DFT results

Ca2YS3 in P-3m1, -3% uniaxial strain along [0001]; hybrid DFT (HSE06); lowest zone-center optical phonon frequency (negative if imaginary) 125.4 cm⁻¹
tetragonal Ti3AuAl2 in #123; MACE-MPA-0 (machine-learned potential); formation energy per atom -0.40 eV atom⁻¹
hexagonal TaV2C in #194; DFT (PBEsol); DOS near EF (about ±0.2 eV) 1.006 states/eV per atom
tetragonal Li2ZnSiSe4 in #82; DFT (LDA); calculated lowest direct band-gap energy E_dir 2.634 eV